## Si3H8 adsorbed on Mo/Si-terminated tetragonal MoSi2(110)
detailed balance with unit sticking on RPBE//rev-vdW-DF2 results
remark: the same calculation in rev-vdW-DF2 missed its lab check on binding energies; an adsorbate has partly split
log10 of the rate constant for desorption in s⁻¹ at 200 °C: -0.2
log10 of the rate constant for desorption in s⁻¹ at 300 °C: 3.2
log10 of the rate constant for desorption in s⁻¹ at 400 °C: 5.5

## WOF adsorbed on Si-terminated tetragonal WSi2(112)
detailed balance with unit sticking on optB88-vdW//rev-vdW-DF2 results
remark: the same calculation in rev-vdW-DF2 missed its lab check on binding energies
log10 of the rate constant for desorption in s⁻¹ at 200 °C: -42.1
log10 of the rate constant for desorption in s⁻¹ at 300 °C: -31.5
log10 of the rate constant for desorption in s⁻¹ at 400 °C: -24.2

## Ti(N(CH3)2)3Cp adsorbed on Si-terminated C54-TiSi2(111)
detailed balance with unit sticking on r2SCAN+rVV10//rev-vdW-DF2 results
remark: the same calculation in rev-vdW-DF2 missed its lab check on binding energies
log10 of the rate constant for desorption in s⁻¹ at 200 °C: 7.0
log10 of the rate constant for desorption in s⁻¹ at 300 °C: 9.3
log10 of the rate constant for desorption in s⁻¹ at 400 °C: 10.8

## CH2CHCCH adsorbed on IrAl(110) exposing both Al and Ir atoms
detailed balance with unit sticking on r2SCAN+rVV10//rev-vdW-DF2 results
remark: the same calculation in rev-vdW-DF2 missed its lab check on binding energies
log10 of the rate constant for desorption in s⁻¹ at 200 °C: -15.6
log10 of the rate constant for desorption in s⁻¹ at 300 °C: -9.5
log10 of the rate constant for desorption in s⁻¹ at 400 °C: -5.2